Computed values

nickel aluminum phosphide (NiAlP) (F-43m, no. 216) was studied in SG4, where its bulk modulus equals 151 GPa.